Computed values

orthorhombic ordered Cu2Mg0.5Hg0.5SnSe2Te2 (space group Amm2, no. 38) by r2SCAN -> density 5.892 g/cm^3, mean nearest-neighbor separation 2.524 Å, lattice parameter along the a axis 8.574 Å, lattice parameter b 8.529 Å, unit-cell edge length c 11.89 Å, mean Mg-site bond distance (CN = 4) 2.704 Å
tetragonal Cs2SI2Br4 (space group I4/mmm, no. 139) by HSE06 -> density 4.149 g/cm^3, mean nearest-neighbor separation 2.858 Å, lattice parameter along the a axis 8.053 Å, unit-cell edge length c 10.75 Å, mean distance between the I site and its first-shell neighbors 2.710 Å
tetragonal ordered Ti0.8Zr0.2Fe (space group P4/mmm, no. 123) by PBEsol -> density 7.163 g/cm^3, mean nearest-neighbor separation 2.547 Å, lattice parameter along the a axis 2.958 Å, unit-cell edge length c 14.88 Å, mean Ti-site bond distance (CN = 8) 2.542 Å
orthorhombic ordered KCuS0.5Te0.5 (space group Amm2, no. 38) by HSE06 -> density 3.126 g/cm^3, mean nearest-neighbor separation 2.603 Å, lattice parameter along the a axis 5.091 Å, lattice parameter b 5.042 Å, unit-cell edge length c 15.11 Å, mean K-site bond distance (CN = 9) 3.587 Å
tetragonal BaInSiF (space group P4/nmm, no. 129) by r2SCAN -> density 5.207 g/cm^3, mean nearest-neighbor separation 2.717 Å, lattice parameter along the a axis 4.435 Å, unit-cell edge length c 9.701 Å, mean In-site bond distance (CN = 4) 2.780 Å
trigonal Mg4Pb (space group P-3m1, no. 164) by PBEsol -> density 4.200 g/cm^3, mean nearest-neighbor separation 3.160 Å, lattice parameter along the a axis 3.315 Å, unit-cell edge length c 12.65 Å, mean Mg-site bond distance (CN = 12) 3.239 Å
monoclinic TiV3Co4Ge4 (space group Pm, no. 6) by r2SCAN -> density 7.853 g/cm^3, mean nearest-neighbor separation 2.387 Å, lattice parameter along the a axis 6.059 Å, lattice parameter b 3.669 Å, unit-cell edge length c 6.915 Å, lattice angle β of the conventional cell 90.42 degrees
Hf3Co2Zr2Si5 (space group Pmm2) by r2SCAN -> density 7.276 g/cm^3, mean nearest-neighbor separation 2.448 Å, lattice parameter along the a axis 3.880 Å, lattice parameter b 8.010 Å, unit-cell edge length c 7.169 Å, mean Zr-site bond distance (CN = 8) 2.952 Å